DFT results

The band of the Si-O stretch of O bonded to Ge and Si (mixed with the bend of OH bonded to Ge; Ge-O stretch of O bonded to Ge and Si; 2 modes per cell) at the reacting site before the step Ge-O-H* + HfCl4 → Ge-O-HfCl3* + HCl (earlier: GeCl4 binds at O-H and loses Cl as HCl, then H2O replaces the grafted group's Cl with OH, releasing HCl (three times)) on α-cristobalite SiO2(101) with 4.9 single silanols per nm² (1.6 nm² cell) was studied in PBEsol (remark: not checked against measurements), where its absolute IR intensity A per cell (E-field perpendicular to the surface) equals 360 km/mol.